DFT results

Calculations on one C atom on isolated single-layer graphene with a 6-atom vacancy of one ring (where it lands) with HSE06-D3(BJ) on r2SCAN+rVV10 geometries yield a total spin magnetic moment of 2 Bohr magnetons, a size of the largest atomic magnetic moment antiparallel to the main moment, integrated over its PAW sphere of 0.57 Bohr magnetons and a largest on-site moment in the PAW sphere, magnitude of 0.80 Bohr magnetons.
With HSE06, we obtain for As substituting for Ga near the interface of HfO$_2$ on GaAs(110) (7.1 Å into the GaAs from interface 2, the lower (110) face of GaAs against HfO2, at a site bonded to 4 As) (remark: one site in one model) a total spin moment in charge state -1 of 1 Bohr magnetons, a shortest bond length of the As atom, to As, charge state -1 of 2.503 angstrom, a partial charge of the arsenic atom from intrinsic atomic orbitals, charge state -1 of 0.03 e and a largest Hirshfeld atomic magnetic moment, on As, in charge state -1 of 0.29 Bohr magnetons.
Calculations on one F atom on free-standing monolayer h-BN, four-atom hole around one B (that B and its three neighbours removed) (where it lands) with HSE06-D3(BJ) on r2SCAN+rVV10 geometries (remark: bonds of the sheet break open) yield a total spin magnetic moment of 1 Bohr magnetons and a calculated zone-center energy gap in a periodic sheet of 68 atoms of 3.18 eV.
Calculations on a Si monovacancy near the interface between Si$_2$N$_2$O and Si(001) (3.5 Å into the Si from interface 2, at a site bonded to 4 Si) with HSE06 (remark: one site in one model; its rebonding leaves an atom further out short of a bond) yield a total spin moment in charge state +2 of 0.00 Bohr magnetons and a nearest Si–Si spacing across the vacancy for q = +2 of 2.42 angstrom.
Calculations on one Re atom on free-standing monolayer 1H-MoS2 with O in place of both S atoms of one column (at its deepest site) with r2SCAN+rVV10 yield a total magnetic moment of 1 Bohr magnetons.
Calculations on N on Si's site with added H near the interface of pseudomorphic Si0.75Ge0.25 on Si(001) (0.3 Å into the Si0.75Ge0.25 from interface 1) with HSE06 (remark: one site in one model) yield a total spin moment in charge state +1 of 1 Bohr magnetons and a largest Hirshfeld atomic magnetic moment, on Ge, in charge state +1 of 0.41 Bohr magnetons.
Calculations on one C atom on suspended monolayer hexagonal BN with a hexavacancy of one ring (where it lands) with rev-vdW-DF2 on r2SCAN+rVV10 geometries yield a total spin magnetic moment of 2 Bohr magnetons.
Calculations on a V_O complex with 2 N replacing 2 neighboring O, near the a-HfO$_2$/a-SiO$_2$ interface (1.2 Å into the amorphous HfO2 from interface 1) with HSE06 (remark: one site in one model; involves a charge at which two N have bonded as N2 or its anion; the defect moves or rebonds away from this site) yield a total spin moment in charge state +2 of 0.00 Bohr magnetons.
With HSE06, we obtain for a Ga vacancy plus added H near the amorphous HfO$_2$/amorphous InGaZnO$_4$ interface (1.0 Å into the amorphous InGaZnO4 from interface 1) (remark: one site in one model; a broken-symmetry spin state) a total spin moment in charge state +4 of 0.00 Bohr magnetons, a minimum bond length at the H atom (H–O bond), charge state +4 of 0.963 angstrom, a partial charge of the hydrogen atom from intrinsic atomic orbitals, charge state +4 of 0.39 e and a largest Hirshfeld atomic magnetic moment, on O, in charge state +4 of -0.51 Bohr magnetons.
Calculations on a Si vacancy near the interface of nitrided SiO2 on Si0.75Ge0.25(110) strained to Si (8.5 Å into the Si0.75Ge0.25 from interface 1, at a site bonded to 3 Ge + 1 Si) with HSE06 (remark: one site in one model) yield a total spin moment in charge state +1 of 1 Bohr magnetons, a nearest Ge–Ge spacing across the vacancy for q = +1 of 3.39 angstrom and a largest Hirshfeld atomic magnetic moment, on Si, in charge state +1 of 0.42 Bohr magnetons.
With HSE06, we obtain for an O vacancy near the interface of amorphous La2O3 on amorphous HfO2 (1.2 Å into the amorphous HfO2 from interface 2, at a site bonded to 3 Hf + 1 La) (remark: one site in one model) a total spin moment in charge state +1 of 1 Bohr magnetons, a nearest Hf–Hf spacing across the vacancy for q = +1 of 3.18 angstrom and a largest Hirshfeld atomic magnetic moment, on Hf, in charge state +1 of 0.26 Bohr magnetons.
Calculations on Zn on Hf's site near the interface of amorphous HfO2 on amorphous InGa3Zn2O8 (1.3 Å into the amorphous HfO2 from interface 2, at a site bonded to 6 O) with HSE06 (remark: one site in one model; a broken-symmetry spin state) yield a total spin moment in charge state +1 of 1 Bohr magnetons, a minimum bond length at the Zn atom (Zn–O bond), charge state +1 of 1.976 angstrom, a partial charge of the zinc atom from intrinsic atomic orbitals, charge state +1 of 1.52 e and a largest Hirshfeld atomic magnetic moment, on O, in charge state +1 of 0.68 Bohr magnetons.
Calculations on O interstitial near the amorphous Al$_2$O$_3$/amorphous SiO$_2$ interface (0.1 Å into the amorphous SiO2 from interface 2, bonded to 1 Al + 1 O at charge +1, bonded to 3 Al at charge -2) with HSE06 (remark: one site in one model) yield a total spin moment in charge state -1 of 1 Bohr magnetons, a minimum bond length at the O atom (O–Al bond), charge state -1 of 1.758 angstrom, a partial charge of the oxygen atom from intrinsic atomic orbitals, charge state -1 of -0.92 e and a largest Hirshfeld atomic magnetic moment, on O, in charge state -1 of 0.51 Bohr magnetons.
With HSE06, we obtain for N-decorated O vacancy near the interface of amorphous SiO$_2$ on amorphous InGaZnO$_4$ (interface model 2) (0.5 Å into the amorphous SiO2 from interface 2) (remark: one site in one model) a total spin moment in charge state +4 of 1 Bohr magnetons, a minimum bond length at the N atom (N–O bond), charge state +4 of 1.134 angstrom, a partial charge of the nitrogen atom from intrinsic atomic orbitals, charge state +4 of 0.13 e and a largest Hirshfeld atomic magnetic moment, on N, in charge state +4 of 0.45 Bohr magnetons.
With HSE06, we obtain for an O vacancy near the interface of HfO$_2$ on SiO$_2$ on Si(001) (0.4 Å into the amorphous SiO2 from interface 3, the second interface of SiO2 with HfO2, at a site bonded to 2 Hf + 1 Si) (remark: one site in one model) a total spin moment in charge state +2 of 0.00 Bohr magnetons and a minimum cross-vacancy Si-Hf distance, q = +2 of 3.68 angstrom.
With r2SCAN+rVV10, we obtain for one O atom on a free-standing h-BN sheet, one layer thick, with a Stone–Wales bond-rotation defect (the relaxed defect's two sides differ, and one is called the upper, at its deepest site) (remark: bonds of the sheet break open; new bonds form within the sheet; the atom heals the defect) a total spin magnetic moment of 0.00 Bohr magnetons.
Calculations on interstitial hydrogen near the interface between amorphous HfO$_2$ and monolayer MoS$_2$ (0.4 Å into the monolayer MoS2 from interface 2, bonded to 1 O at charge +1, bonded to 1 Hf at charge -1) with HSE06+D3(BJ) (remark: one site in one model) yield a total spin moment in charge state +1 of 0.00 Bohr magnetons, a minimum bond length at the H atom (H–O bond), charge state +1 of 0.961 angstrom and a partial charge of the hydrogen atom from intrinsic atomic orbitals, charge state +1 of 0.36 e.
Calculations on Te on S's site beside a vacancy of S in the same plane in free-standing monolayer 2H-MoS2 with HSE06 (remark: such sites, shapes and spins missed their lab check) yield a total magnetic moment (spin only) in charge state -1 of 1 Bohr magnetons, a minimum Te–Mo distance for defect charge -1 of 2.68 angstrom and a Bader charge on Te (q = -1) of -0.18 e.
Calculations on a Si vacancy–H complex near the Si$_3$N$_4$/Si(001) interface (1.2 Å into the Si from interface 1) with HSE06 (remark: one site in one model) yield a total spin moment in charge state -3 of 0.00 Bohr magnetons, a minimum bond length at the H atom (H–Si bond), charge state -3 of 1.481 angstrom and a partial charge of the hydrogen atom from intrinsic atomic orbitals, charge state -3 of -0.01 e.
Calculations on Al on In's site near the interface of amorphous Al2O3 on amorphous In3GaZn2O8 (0.1 Å into the amorphous Al2O3 from interface 1, at a site bonded to 5 O) with HSE06 (remark: one site in one model) yield a total spin moment in charge state +1 of 1 Bohr magnetons, a minimum bond length at the Al atom (Al–O bond), charge state +1 of 1.800 angstrom, a partial charge of the aluminum atom from intrinsic atomic orbitals, charge state +1 of 1.26 e and a largest Hirshfeld atomic magnetic moment, on O, in charge state +1 of 0.70 Bohr magnetons.
With HSE06, we obtain for C replacing O, plus added H, near the interface of an amorphous Al$_2$O$_3$ layer on amorphous InGaZn$_4$O$_7$ (1.9 Å into the amorphous InGaZn4O7 from interface 1) (remark: one site in one model; the passivant doesn't stay bonded at the defect) a total spin moment in charge state +5 of 0.00 Bohr magnetons.
Calculations on N on O's site near the interface of SiO2 on Si3N4 (1.4 Å into the amorphous SiO2 from interface 2, at a site bonded to 2 Si) with HSE06 (remark: one site in one model) yield a total spin moment in charge state +1 of 0.00 Bohr magnetons, a shortest bond length of the N atom, to N, charge state +1 of 1.476 angstrom and a partial charge of the nitrogen atom from intrinsic atomic orbitals, charge state +1 of -0.72 e.
With HSE06, we obtain for O interstitial near the amorphous Hf$_{0.5}$Zr$_{0.5}$O$_2$/amorphous SiO$_2$ interface (4.0 Å into the amorphous Hf0.5Zr0.5O2 from interface 1, bonded to 3 Hf + 1 O at charge +2, bonded to 1 Hf + 1 Si at charge -2) (remark: one site in one model; the defect moves or rebonds away from this site) a total spin moment in charge state +2 of 0.00 Bohr magnetons, a shortest bond length of the O atom, to O, charge state +2 of 1.466 angstrom and a partial charge of the oxygen atom from intrinsic atomic orbitals, charge state +2 of -0.45 e.
Calculations on an O vacancy near the interface of ZrO$_2$ on SiO$_2$ on Si(001) (0.1 Å into the amorphous ZrO2 from interface 3, the second interface of SiO2 with ZrO2, at a site bonded to 1 Si + 2 Zr) with HSE06 (remark: one site in one model) yield a total spin moment in charge state +1 of 1 Bohr magnetons, a nearest Zr–Zr spacing across the vacancy for q = +1 of 3.20 angstrom and a largest Hirshfeld atomic magnetic moment, on Zr, in charge state +1 of 0.39 Bohr magnetons.